1. LaIrRhSb2 (P4/nmm), (100) surface, 6.8 Å film: r2SCAN meta-GGA calculated band gap 0.00 eV
2. MnCu3O4 (Fmmm): r2SCAN meta-GGA energy of formation -1.03 eV per atom
3. MnPt7Si2 (I4/mmm), (100) surface, 5.9 Å film: DFT-LDA (remark: not the ground state) work function 5.30 eV
4. WMoSe2Te2 (Cm), isolated sheet, 1L: r²SCAN+D3(BJ) ionization potential 5.09 eV
5. KRhF6 (R-3), (11-20) facet, 3.7 Å slab: r2SCAN meta-GGA electron affinity 7.65 eV
6. Ta2NbWSi8 (P2/m), neutral Nb-on-Ta antisite (site 1 of 2), 24-atom cell: r2SCAN meta-GGA density of states within about 0.4 eV of the Fermi level 0.248 states/eV per atom
7. Hf6MnZn5 (Immm), (001) facet, 20.5 Å slab: HISS density of states within about 0.2 eV of the Fermi level 0.438 states/eV per atom
8. Au8Sb, (110)-cut slab, roughly 13 Å in thickness, outermost Au sites occupied by Ag: HISS calculated band gap 0.00 eV